Calculated properties

compound	symmetry	case	method	D(E) averaged from about 0.2 eV below to about 0.2 eV above E$_F$ [states/eV per atom]
Sc4Sb2PS	P4/mmm	on the lattice of Sc4Sb2PSe	r²SCAN+SOC	0.280